Calculated properties

The initial uptake of bis(cyclopentadienyl)dihydridomolybdenum after the inhibitor acetylacetone (enol) (100 Pa; a full layer wherever it stays) on bare TiN(100) vs. amorphous SiO2 (4.1 OH nm⁻²) (at 10 Pa precursor) was studied in transition-state theory on optB88-vdW//r2SCAN+rVV10 (no better than guessing on published processes) (remark: r2SCAN+rVV10 missed its lab check on sticking probabilities; first steps on ideal surfaces, not a film's selectivity; one patch of a glass that a learned potential made; the slab has a lower form; this approach missed its lab check on selectivity; uptake on SiO2 may be too high; uptake on TiN(100) may be too low), where its log10 of the uptake rate on TiN(100) over that on SiO2 at 350 °C equals -39.1.